## Pb2Mo2NO5 [P4/mmm]
HSE06 results
density of states N(E) averaged over approximately E_F ± 0.2 eV: 0.205 states/eV per atom

## Pt3Se4 [#12]
r2SCAN results
density of states N(E) averaged over approximately E_F ± 0.2 eV: 0.391 states/eV per atom

## TiAl2 [#181]
HSE06 results
density of states N(E) averaged over approximately E_F ± 0.2 eV: 0.724 states/eV per atom

## Pd2Cu3Ni2 [#160]
r2SCAN results
density of states N(E) averaged over approximately E_F ± 0.2 eV: 0.728 states/eV per atom
DOS spin polarization near E_F: -49.47 %
highest spin moment of any atom: 0.924 μB